trigonal AsPSb2Zr4 in P-3m1, trigonal by SOGGA (remark: doubtful: it includes the strain energy of another functional's geometry) => formation enthalpy -1.1 eV/atom
cubic AlCoCuRu in F-43m, cubic by MACE-MPA-0 (machine-learned potential) => formation enthalpy -0.1 eV/atom
orthorhombic AgCs2CuNa4O4 in Cmmm, orthorhombic by HSE06 hybrid DFT => formation enthalpy -1.0 eV/atom
monoclinic Pt2SSe5Sn in Cm, monoclinic by PET-MAD-S 1.6 (machine-learned potential) (remark: doubtful: it includes the strain energy of another functional's geometry) => formation enthalpy -0.4 eV/atom
orthorhombic AsMn2P in Pmn21, orthorhombic by DFT (PBEsol) => formation enthalpy -0.5 eV/atom
monoclinic BaBi2O4 in C2/m, monoclinic by r²SCAN+rVV10 (remark: doubtful: it includes the strain energy of another functional's geometry) => formation enthalpy -1.9 eV/atom
triclinic Li4H16As3PC4O12 in P1, triclinic by r²SCAN+D3(BJ) (remark: doubtful: the cell isn't fully relaxed) => formation enthalpy -1.1 eV/atom
trigonal Ca2Cl2Te in P-3m1, trigonal by PET-MAD-S 1.6 (machine-learned potential) => formation enthalpy -2.4 eV/atom
Zr4GaB in P4/mcc by DFT (PBEsol) => formation enthalpy -0.4 eV/atom
ZnInAsTe in R3m by HSE06 hybrid DFT => formation enthalpy -0.5 eV/atom
cubic Pt12W in Im-3, cubic by GAM (remark: doubtful: it includes the strain energy of another functional's geometry) => formation enthalpy 0.1 eV/atom
trigonal Cd3HgTe6Zn2 in P3m1, trigonal by DFT-LDA => formation enthalpy -0.3 eV/atom
orthorhombic Ni2Pd2PtZr in Imm2, orthorhombic by SevenNet-l3i5 (machine-learned potential) => formation enthalpy -0.4 eV/atom
KOsOBr4 in C2/m, sheet, 1 layer by r²SCAN+D3(BJ) => formation enthalpy -1.0 eV/atom
monoclinic ReS2Se2W in Cm, monoclinic by r²SCAN+rVV10 (remark: doubtful: it includes the strain energy of another functional's geometry) => formation enthalpy -0.5 eV/atom
MnFe2B in I-4 by HSE06 hybrid DFT (remark: doubtful: it includes the strain energy of another functional's geometry) => formation enthalpy 0.1 eV/atom
hexagonal GaPd2Sr in P63/mmc, hexagonal by HSE06 hybrid DFT (remark: doubtful: it includes the strain energy of another functional's geometry) => formation enthalpy -0.8 eV/atom
FrMnBr3 in P63/mmc by DFT (PBEsol) (remark: not the ground state) => formation enthalpy -1.3 eV/atom
Cs4SeSO6 in P3m1 by DFT (PBEsol) => formation enthalpy -1.7 eV/atom
SrMg5Pd2 in Immm by mBEEF (remark: doubtful: it includes the strain energy of another functional's geometry) => formation enthalpy -0.5 eV/atom
trigonal F2HfO6P2 in P-3m1, trigonal, 2D form, 1-layer-thick film by r²SCAN+D3(BJ) => formation enthalpy -3.0 eV/atom
TaV2Rh3Ni6 in C2/m by DFT (PBEsol) => formation enthalpy -0.3 eV/atom
orthorhombic C2MoW in Imm2, orthorhombic by r²SCAN+rVV10 => formation enthalpy -0.2 eV/atom
hexagonal BP2Ru3Sc3 in P-62m, hexagonal by r2SCAN meta-GGA => formation enthalpy -1.2 eV/atom
cubic O6Sr2TaZr in Fm-3m, cubic by r²SCAN+D3(BJ)-ATM => formation enthalpy -3.4 eV/atom
Nb6SnWS16 in Pm by PET-OMAD-S (machine-learned potential) (remark: doubtful: it includes the strain energy of another functional's geometry) => formation enthalpy -0.9 eV/atom
Ga4Si2TeSe in I-4 by r2SCAN meta-GGA => formation enthalpy -0.2 eV/atom
orthorhombic CuRh3Zn2 in Cmmm, orthorhombic by r2SCAN meta-GGA => formation enthalpy -0.2 eV/atom
orthorhombic Co2Fe9Mo3 in Amm2, orthorhombic by MACE-MPA-0 (machine-learned potential) => formation enthalpy 0.1 eV/atom
chalcopyrite As2GeZn in I-42d, tetragonal by DFT (PBEsol) => formation enthalpy -0.1 eV/atom; vs lab value: formation enthalpy -73.2 kJ/mol
CrMoPt6 in P-6m2 by TM => formation enthalpy -0.2 eV/atom
orthorhombic Au5Cr3 in Cmmm, orthorhombic by DFT (PBEsol) (remark: not the ground state; doubtful: it relaxed to a cell whose proportions differ from the given one's by over 8%) => formation enthalpy 0.2 eV/atom